{"formula": "Hf3InTi2", "sg": "Cmmm, no. 65", "case": "(010) face, film thickness 13.2 Å", "xc": "HSE", "remark": "doubtful: it includes the strain energy of another functional's geometry", "surface energy σ [J/m2]": 2.18}
{"formula": "HfScZn2", "sg": "Fm-3m, no. 225", "case": "(110) face, film thickness 9.3 Å", "xc": "r²SCAN", "surface energy σ [J/m2]": 1.64}
{"formula": "Cu3Au-type InPt3", "case": "(111) face, film thickness 4.6 Å", "xc": "GGA-PBEsol", "surface energy σ [J/m2]": 1.59}
{"formula": "BaMgAuGa2", "sg": "Imm2", "case": "(100) surface, 4.5 Å film", "xc": "HISS+SOC", "remark": "doubtful: it includes the strain energy of another functional's geometry", "surface energy σ [J/m2]": 0.72}
{"formula": "Co4Ni4Pt", "sg": "I4/mmm, no. 139", "case": "(110) face, film thickness 15.9 Å", "xc": "EAM (force field)", "surface energy σ [J/m2]": 2.05}
{"formula": "In3PtSn2Y3", "sg": "P-62m, no. 189", "case": "(10-10) face, film thickness 13.0 Å", "xc": "optPBE-vdW", "remark": "doubtful: it includes the strain energy of another functional's geometry", "surface energy σ [J/m2]": 0.69}
{"formula": "Mg3Rh4Ti", "sg": "R-3m, no. 166", "case": "(10-10) face, film thickness 6.3 Å", "xc": "LDA", "remark": "doubtful: it includes the strain energy of another functional's geometry", "surface energy σ [J/m2]": 2.39}
{"formula": "PdTa3", "sg": "Cmmm, no. 65", "case": "(100) face, film thickness 8.6 Å", "xc": "mBEEF", "remark": "doubtful: it includes the strain energy of another functional's geometry", "surface energy σ [J/m2]": 2.56}
{"formula": "Hf2Ir", "sg": "I4/mmm", "case": "(001) surface, 10.4 Å film", "xc": "LDA", "remark": "doubtful: it includes the strain energy of another functional's geometry", "surface energy σ [J/m2]": 2.25}
{"formula": "IrSiTa", "sg": "Pnma, no. 62", "case": "(110) face, film thickness 4.9 Å", "xc": "HSE", "remark": "doubtful: it includes the strain energy of another functional's geometry", "surface energy σ [J/m2]": 2.64}
{"formula": "GePtSb", "sg": "P2_1/c, no. 14", "case": "(001) face, film thickness 8.8 Å", "xc": "r²SCAN", "remark": "doubtful: it includes the strain energy of another functional's geometry", "surface energy σ [J/m2]": 0.95}
{"formula": "B19 PtTi", "case": "(110) face, film thickness 8.2 Å", "xc": "MS0", "remark": "doubtful: it includes the strain energy of another functional's geometry", "surface energy σ [J/m2]": 2.21}